Sc-doped wurtzite AlN with Sc on 33.3% of cation sites, (0001) film, -2% biaxial strain, Al₃₂Sc₁₆N₄₈ SQS cell, homogeneous polarization switching via the h-BN-like structure
functional: DFT (PBEsol)
remark: not checked against measurements
activation barrier for ferroelectric switching: 330.1 meV per formula unit
E_reversed − E_initial (dopants fixed in place): 1.2 meV per formula unit

pristine molybdenum (110) substrate, C atom (bonded to H and 2 C, and to Mo of the surface; C-C 1.43 to 1.45 Å, C-surface Mo 2.58 Å) of intact adsorbed aniline, coverage 0.89 × 10¹⁴ cm⁻²
functional: RPBE ΔSCF on r2SCAN+rVV10 geometries
remark: its lab check passed, but had no case like this
binding energy Eb of the carbon 1s level with respect to the Fermi energy after calibration to one experimental line: 284.61 eV

boron–hafnium neutral-atom pair in isolation, most stable electronic state found within the spin-unrestricted approach
functional: scalar-relativistic r2SCAN
expectation value of the total spin-squared operator S² at r = 0.45 Å: 0.75
expectation value of the total spin-squared operator S² at r = 0.5 Å: 0.76
expectation value of the total spin-squared operator S² at r = 0.6 Å: 0.76
expectation value of the total spin-squared operator S² at r = 0.7 Å: 0.76
expectation value of the total spin-squared operator S² at r = 0.8 Å: 0.76
expectation value of the total spin-squared operator S² at r = 0.9 Å: 0.76

CH₃N(CH)CH₂CH₂N(CH₃)CH₃ on Al/Ni-terminated NiAl(110)
functional: RPBE//rev-vdW-DF2
remark: the same calculation in rev-vdW-DF2 missed its lab check
formation energy E_f with respect to gaseous CH₄, NH₃ and H₂: 8.65 eV

isolated slab with 6 metal-atom layers built from bulk antipolar Pbca ZrO₂ in the (100) orientation, reference cell for hkl: 10.1 × 5.3 × 5.1 Å, adsorbate loading per face: 2 NH₃ per 27 Å²
functional: r2SCAN+rVV10
remark: the same calculation in HSE06 missed its lab check; sensitive to the arrangement of H; the k-mesh can miss a band edge
IE from the bulk valence band edge (two-face mean): 4.65 eV

reaction 2 NH* → NH2* + N* on Hf/N-terminated HfN(100)
functional: rev-vdW-DF2
remark: this method missed its lab check; the program warned about an electronic state; a lower minimum lies just before the saddle
energy barrier measured from the isolated adsorbed reactants: 0.72 eV

ditantalum nitride (Ta₂N) (space group P3̄1m), interstitial W diffusion
functional: optB86b-vdW on r2SCAN geometries
remark: not checked against measurements; a lower, disordered structure isn't counted
migration barrier within the (001) plane: 0.93 eV
activation energy for migration in three dimensions: 1.21 eV
formation energy of the highest transition state for W migration, referenced to bulk W: 9.64 eV

AlHf (space group Cmcm), Hf-rich by 0.2 at.%
functional: r2SCAN + transition-state theory with r2SCAN vibrations
remark: this method missed its lab check on diffusion in compounds; a lower path may exist
local Arrhenius slope −kB ∂ln D/∂(1/T) at 300 °C for net-transport, non-tracer D of Hf along c: 2.31 eV
log10 of the mass-transport (non-tracer) diffusion coefficient of Hf along the c axis in cm²/s at 100 °C: -37.0
log10 of the mass-transport (non-tracer) diffusion coefficient of Hf along the c axis in cm²/s at 300 °C: -26.1
log10 of the mass-transport (non-tracer) diffusion coefficient of Hf along the c axis in cm²/s at 400 °C: -23.1
D0,c(Hf), net-transport diffusivity, not tracer: 1e-06 cm²/s
activation volume for net-transport (non-tracer) diffusion of Hf along the c axis: 0.54 atomic volumes

clean (0001) surface of ruthenium, reaction MoCl5 → MoCl4* + Cl* at a full inhibitor layer of acetic acid (bound by AcOH → C2H3O2* + ½ H2; 7.6 per nm²), less one molecule per cell,, surface cell area 1.57 nm²
functional: rev-vdW-DF2//r2SCAN+rVV10
remark: not checked against measurements; the inhibitors move aside, over an unknown barrier
ΔE, separated reactants → adsorbed products: -1.76 eV

loss of PF₃ from Ru(PF₃)₄ to give Ru(PF₃)₃ in the gas phase
functional: r2SCAN-D4//ωB97X-D3(BJ)
remark: not checked against measurements; a ground state's spin is unsure
bond strength (BDE, 0 K): 1.93 eV

low-density amorphous structure of InGaZnO₄ at 4.75 grams per cubic centimetre, O atom (bonded to 1 In and 2 Ga; 3.92 Å from the defect) at interstitial H (charge -1; as a hydroxyl; nearest metals In at 2.7 Å, In at 2.8 Å, In at 2.8 Å, Ga at 2.8 Å and Ga at 2.9 Å)
functional: LAK on r2SCAN geometries
remark: such values missed their lab check; a learned potential made the glass; it may ionize in a larger cell; metals trap two of the electrons, and in HSE06 such forms are almost never as stable as charge +1; includes a lasting rearrangement of the glass
electric quadrupole coupling constant C_Q of the O-17 nucleus: 4.65 MHz

3C-SiC (space group F-43m), interstitial Mg, charge +2, no free-carrier scattering, 1e20 defects/cm³
functional: r2SCAN + T-matrix and Boltzmann transport
remark: this method missed its lab check on dopants that give free carriers; the defect's scattering is probably a little low; may not be converged in the phonon mesh
κL reduction at 300 K: 45 %
defect-induced thermal resistivity at 300 K: 1.6 m K/kW